formula & symmetry & system & method & result \\
\hline
Hf$_{4}$SnAsN$_{2}$ & P$\bar{6}$m2, no. 187 & 119Sn Mössbauer spectrum & r2SCAN & isomer shift at Sn nuclei (CaSnO$_{3}$ or SnO$_{2}$ standard) 1.95 mm/s; Mössbauer quadrupole splitting of tin 1.88 mm/s; Sn-site V$_{zz}$ -22.7 ×10²¹ V/m²; asymmetry parameter of the electric field gradient at Sn 0.00 \\
La$_{2}$Rh$_{2}$H$_{5}$ & Imma, no. 74 & - & r2SCAN & lightness (L*) 62; a* value 4; b* value 0.00; C* 4 \\
Ca$_{6}$TiO$_{8}$ & Fm$\bar{3}$m, no. 225 & - & r2SCAN & E$_{hull}$ 15 meV per atom; cohesive energy E$_{c}$ 5.94 eV atom⁻¹; ρ 3.31 g/cm^3 \\
Ga$_{5}$Sn$_{4}$ & I4/mmm, no. 139 & - & r2SCAN & Ga 4s PDOS per atom integrated over occupied states 1.4; centre of gravity of the occupied Ga 4s states with respect to the Fermi energy -5.06 eV; Ga 4p PDOS per atom integrated over occupied states 1.7; centre of gravity of the occupied Ga 4p states with respect to the Fermi energy -4.25 eV; Sn 5s PDOS per atom integrated over occupied states 1.6; centre of gravity of the occupied Sn 5s states with respect to the Fermi energy -6.45 eV \\
ZnFeCrO$_{4}$ & Imma, no. 74 & - & r²SCAN+U & bulk/shear modulus ratio 2.50; longitudinal sound velocity v$_{L}$ 7.41 km/s; transverse elastic wave velocity v$_{t}$ 3.79 km/s; average speed of sound 4.24 km/s; Debye temperature T$_{D}$ 576 K; κ$_{min}$ 1.7 W/(m·K) \\
Co$_{2}$TiIn & Fm$\bar{3}$m, no. 225 & - & r2SCAN & atomic volume 14 Å³/atom \\
BiSeBr & Pnma & - & r²SCAN+rVV10 & elastic modulus c$_{11}$ 32.2 GPa; elastic modulus c$_{12}$ 14.0 GPa; elastic modulus c$_{13}$ 20.3 GPa; elastic modulus c$_{22}$ 59.2 GPa; elastic modulus c$_{23}$ 15.5 GPa; elastic modulus c$_{33}$ 21.7 GPa \\
Hf$_{2}$GaTe & Cmcm, no. 63 & - & r²SCAN+rVV10 & DOS at the Fermi level (SOC included) 0.31 per eV per atom \\
Au$_{5}$Sb$_{3}$ & P4/mmm, no. 123 & - & r2SCAN & nearest-neighbour bond length d(Au–Sb) 2.74 Å; Au–Au nearest-neighbor distance 2.96 Å \\
V6InGa & Pm-3 & - & r2SCAN & net spin moment 0.0 μB/atom \\
Zr$_{3}$Ru & Immm, no. 71 & - & r2SCAN & Ru-site V$_{zz}$ -4.75 ×10²¹ V/m²; asymmetry parameter of the electric field gradient at Ru 0.43; Ru quadrupolar coupling constant C$_{Q}$ (absolute value) 52.8 MHz; highest Ru NQR frequency 15.3 MHz \\
Ru$_{2}$RhPt & Pmma, no. 51 & - & r2SCAN & Bader partial charge averaged over Ru sites 0.16 e; Bader partial charge averaged over Rh sites 0.04 e; Bader partial charge averaged over Pt sites -0.36 e \\